A Zn atom (bonded to 4 O; 2.55 Å from the defect) at an O vacancy holding one H (charge -1; as H on metal; the missing O was bonded to 1 In, 1 Ga and 1 Zn; nearest metals In at 1.6 Å, Ga at 1.7 Å, Zn at 2.5 Å, Zn at 2.7 Å and Ga at 3.7 Å) in a-InGaZnO4 was studied in HSE06 on r²SCAN geometries (remark: such values missed their lab check; a learned potential made the glass; metals trap two of the electrons, and in HSE06 such forms are almost never as stable as charge +1), where its ⁶⁷Zn quadrupole coupling C_Q (eQV_zz/h) equals 35.2 MHz.